Simulation summary

Q: What does evGW@r2SCAN give for Sb2SSeTe in P21/m?
A: The theoretical smallest direct gap is 0.553 eV.